Simulation summary

We ran Boltzmann equation in PET-MAD, on a structure that the potential relaxed and DFT didn't on Si$_{2}$ON$_{2}$ (disilicon dinitride oxide) (Pbcn, #60) (temperature: 300) and found that its off-diagonal share of the lattice thermal conductivity at room temperature in an MLIP-based BTE calculation is 0.80 %, its proportion of heat-carrying phonon scattering due to 4-phonon interactions at room temperature (Peierls-Boltzmann equation, machine-learning force field) is 6.4 %, its phonon MFP at 50% of cumulative κ$_{L}$ at room temperature from the Boltzmann transport equation with an MLIP is 186.7 nm, its lattice thermal conductivity along the a axis at room temperature from the Boltzmann transport equation with a machine learning interatomic potential is 40.09 W/mK, its MLIP-based phonon thermal conductivity in the b direction at room temperature from Boltzmann transport theory is 71.38 W/mK and its κ$_{ph}$ ∥ c (300 K, BTE, ML potential) is 73.41 W/mK.